crystal & space group & system & method & remark & result & experiment \\
\hline
Hf2Te & C2/m & at 300 K & DFT-r2SCAN & metallic, and in good metals electrons carry most of the heat; the lattice part leaves out scattering by electrons, so may be too high & electronic contribution to the thermal conductivity at 300 K (Wiedemann–Franz law) 6.3 W m-1 K-1; lattice contribution to the thermal conductivity along a within one grain of size 100 nm 1.7 W m-1 K-1; κ$_{L}$ along b in a single 100 nm grain 2.9 W m-1 K-1; lattice thermal conductivity along the c axis within a single 100 nm grain 2.0 W m-1 K-1 & - \\
β-zirconium monosilicide & Cmcm & evaluated at temperature T = 300 K & DFT-r2SCAN & metallic, and in good metals electrons carry most of the heat; the lattice part leaves out scattering by electrons, so may be too high & electronic contribution to the thermal conductivity at 300 K (Wiedemann–Franz law) 55 W m-1 K-1; a-axis lattice thermal conductivity 33 W m-1 K-1; b-direction phonon thermal conductivity k$_{ph}$ 31 W m-1 K-1; lattice thermal conductivity along [001] 39 W m-1 K-1 & ZrSi (phase not stated): thermal conductivity 15.6 W/(m K) (293 K) \\
boron carbide (B$_{13}$C$_{2}$) & - & evaluated at temperature T = 300 K & DFT-r2SCAN & metallic, and in good metals electrons carry most of the heat; the lattice part leaves out scattering by electrons, so may be too high & electronic contribution to the thermal conductivity at 300 K (Wiedemann–Franz law) 16 W m-1 K-1; lattice component of thermal conductivity (κ$_{l}$) 100 W m-1 K-1; κ$_{lat}$ without phonon-isotope scattering 120 W m-1 K-1; lattice thermal conductivity including grain-boundary scattering (100 nm grains) 35 W m-1 K-1; phonon thermal diffusivity D$_{ph}$ 40 mm²/s; isochoric heat capacity Cv 2.53 MJ/(m³ K); anharmonic phonon line width in % of frequency (heat-capacity-weighted average) 0.20 & - \\
L10 FePt & P4/mmm & at 300 K & DFT-r2SCAN & metallic, and in good metals electrons carry most of the heat; the lattice part leaves out scattering by electrons, so may be too high & carrier thermal conductivity LσT at 300 K calculated with PBEsol 190 W m-1 K-1; lattice component of thermal conductivity (κ$_{l}$) 8.6 W m-1 K-1; κ$_{lat}$ without phonon-isotope scattering 8.6 W m-1 K-1; lattice thermal conductivity including grain-boundary scattering (100 nm grains) 6.1 W m-1 K-1; phonon thermal diffusivity D$_{ph}$ 3.0 mm²/s; isochoric heat capacity Cv 2.83 MJ/(m³ K); anharmonic phonon line width in % of frequency (heat-capacity-weighted average) 2.8 & - \\
monoclinic cobalt monogermanide & - & evaluated at temperature T = 300 K & DFT-r2SCAN & metallic, and in good metals electrons carry most of the heat; the lattice part leaves out scattering by electrons, so may be too high & electronic contribution to the thermal conductivity at 300 K (Wiedemann–Franz law) 49 W m-1 K-1; lattice contribution to the thermal conductivity along a within one grain of size 100 nm 2.5 W m-1 K-1; κ$_{L}$ along b in a single 100 nm grain 4.1 W m-1 K-1; lattice thermal conductivity along the c axis within a single 100 nm grain 3.6 W m-1 K-1 & - \\
tetragonal Ta$_{5}$Ge$_{3}$ & I4/mcm & evaluated at temperature T = 300 K & DFT-r2SCAN & metallic, and in good metals electrons carry most of the heat; the lattice part leaves out scattering by electrons, so may be too high & electronic contribution to the thermal conductivity at 300 K (Wiedemann–Franz law) 22 W m-1 K-1; lattice component of thermal conductivity (κ$_{l}$) 7.1 W m-1 K-1; κ$_{lat}$ without phonon-isotope scattering 7.3 W m-1 K-1; lattice thermal conductivity including grain-boundary scattering (100 nm grains) 4.7 W m-1 K-1; phonon thermal diffusivity D$_{ph}$ 3.0 mm²/s; isochoric heat capacity Cv 2.38 MJ/(m³ K); anharmonic phonon line width in % of frequency (heat-capacity-weighted average) 0.74 & - \\
orthorhombic ScGe$_{2}$ (scandium digermanide) & Cmcm & evaluated at temperature T = 300 K & DFT-r2SCAN & metallic, and in good metals electrons carry most of the heat; the lattice part leaves out scattering by electrons, so may be too high & electronic contribution to the thermal conductivity at 300 K (Wiedemann–Franz law) 38 W m-1 K-1; lattice component of thermal conductivity (κ$_{l}$) 6.9 W m-1 K-1; κ$_{lat}$ without phonon-isotope scattering 7.2 W m-1 K-1; lattice thermal conductivity including grain-boundary scattering (100 nm grains) 4.6 W m-1 K-1; phonon thermal diffusivity D$_{ph}$ 3.3 mm²/s; isochoric heat capacity Cv 2.13 MJ/(m³ K); anharmonic phonon line width in % of frequency (heat-capacity-weighted average) 1.7 & - \\
hexagonal WRh$_{3}$ & P6$_{3}$/mmc & evaluated at temperature T = 300 K & DFT-r2SCAN & metallic, and in good metals electrons carry most of the heat; the lattice part leaves out scattering by electrons, so may be too high & electronic contribution to the thermal conductivity at 300 K (Wiedemann–Franz law) 34 W m-1 K-1; a-axis lattice thermal conductivity 12 W m-1 K-1; b-direction phonon thermal conductivity k$_{ph}$ 12 W m-1 K-1; lattice thermal conductivity along [001] 20 W m-1 K-1 & - \\